Simulation summary

- actinium nitride (Fm3̄m): r2SCAN formation energy -1.29 eV per atom
- gallium silicide (GaSi₅) (R3̄m): r2SCAN magnetic moment 0.00 μB per atom
- SrMnSO₆ (P312): r²SCAN+U calculated least direct gap 2.54 eV
- Nb₃Ni intermetallic (Pm3̄n), (110) facet, spin-unpolarized: r2SCAN surface energy 2.63 J/m²
- lanthanum niobium gallium boride (LaNb₃Ga₂B₆) (C2/m), spin-unpolarized: r2SCAN density 6.42 g/cm³, cohesive energy 5.99 eV/atom, states at Fermi level 0.328 per eV per atom
- zinc indium oxide (Zn₃In₂O₄) (R3̄m): r2SCAN formation energy -1.42 eV per atom
- copper cadmium oxide (CuCdO₂) (P2₁/c): r²SCAN+U bulk modulus 144 GPa
- Ti₂GeWN₆ (P2₁/c): r2SCAN density 5.85 g/cm³, cohesive energy 5.90 eV/atom, states at Fermi level 0.12 per eV per atom
- germanium (I4̄2d): r2SCAN density 6.20 g/cm³, energy above competing phases 453 meV/atom, cohesive energy 3.43 eV/atom, states at Fermi level 0.36 per eV per atom; vs experiment: Ge (Fd-3m): cohesive energy = 3.85 eV per atom (experimental); Ge (diamond cubic, Fd-3m): density = 5.323 g/cm³ (293 K)
- Fe2ZrS7 (Pmn21): r²SCAN+rVV10 volume 18.6 Å³ per atom
- Gd2Zn2O5 (Pna21): r2SCAN largest atomic moment 6.84 μB, magnetisation 0.00 T, lead of parallel spins over the best other order -3 meV per magnetic atom
- RbKAgO(NO3) (Pca21): r2SCAN density 3.60 g/cm³, energy above competing phases 64 meV/atom, cohesive energy 3.49 eV/atom
- A15 V₃Al: PBEsol volume 13.4 Å³ per atom
- gallium vanadate (I4̄): r2SCAN formation energy -2.29 eV per atom
- indium titanium nitride (In₂Ti₄N₅) (R3̄m): r2SCAN density 6.06 g/cm³, cohesive energy 5.72 eV/atom, states at Fermi level 0.286 per eV per atom
- vanadium(III) oxyfluoride (Pna2₁): r²SCAN+U volume 10.8 Å³ per atom
- cobalt gold molybdenum telluride (CoAu₂Mo₂Te₅) (P2₁/m): r²SCAN+rVV10 volume 23.0 Å³ per atom
- copper nickel oxide (Cu₂NiO₃) (C2/c): r²SCAN+U density 6.69 g/cm³, energy above competing phases 57 meV/atom
- MAB phase manganese aluminum boride, (041) facet: r2SCAN work function 4.63 eV
- Mg₄InPSe₄ (Pmc2₁): r²SCAN+rVV10 formation energy -1.22 eV per atom
- magnesium titanium vanadium nitride (MgTi₂VN₄) (I4̄m2): PBEsol largest atomic moment 0.68 μB, magnetisation 0.00 T, size of the spin polarisation at Fermi level 0.00 %, lead of parallel spins over the best other order -19 meV per magnetic atom
- strontium tungsten silicide (SrW₅Si₃) (Cmmm): r2SCAN density 10.42 g/cm³, energy above competing phases 244 meV/atom, cohesive energy 6.17 eV/atom, states at Fermi level 0.64 per eV per atom
- calcium platinum phosphide (Ca₂PtP₄) (P2₁/c): r2SCAN density 4.64 g/cm³, cohesive energy 4.38 eV/atom
- gold vanadium antimonide (Au₂VSb) (I4/mmm): r²SCAN+rVV10 calculated band gap 0.00 eV